According to harmonic transition-state theory on rev-vdW-DF2, the WCl₂ + H → WCl + HCl reaction with all species adsorbed on W(110) (remark: this method missed its lab check on barriers; only an estimate, as no saddle converged) has a log10 of the forward rate constant in s⁻¹ (200 °C, per site at unit coverages) of -13.9, a log10 of the forward rate constant in s⁻¹ (300 °C, per site at unit coverages) of -8.6, a log10 of the forward rate constant in s⁻¹ (400 °C, per site at unit coverages) of -5.0 and a log10 of the backward rate constant in s⁻¹ (300 °C, per site at unit coverages) of 10.8. According to harmonic transition-state theory on optB88-vdW//rev-vdW-DF2, the reaction of adsorbed N,N'-diisopropylacetamidinate with adsorbed CH₃CH₂OH to give adsorbed N,N'-diisopropylacetamidine and adsorbed CH₃CH₂O on Cu(111) (HiPr-amd: N,N'-diisopropylacetamidine, iPr-amd: N,N'-diisopropylacetamidinate) (remark: the same calculation in rev-vdW-DF2 missed its lab check on barriers) has a log10 of the forward rate constant in s⁻¹ (200 °C, per site at unit coverages) of 11.4, a log10 of the forward rate constant in s⁻¹ (300 °C, per site at unit coverages) of 11.3, a log10 of the forward rate constant in s⁻¹ (400 °C, per site at unit coverages) of 11.2 and a log10 of the backward rate constant in s⁻¹ (300 °C, per site at unit coverages) of 9.4.